When a N_O center in rhombohedral perovskite LaAlO3 (spin state with total moment 1 μB for defect charge 0 and 0 μB for defect charge -1) is calculated with HSE06 (remark: such values missed their lab check), the spectral width of the emission at T = 0 K (e⁻ capture, initial q = 0) is 0.52 eV and the emission FWHM at 0 K for hole capture in charge state -1 is 0.48 eV.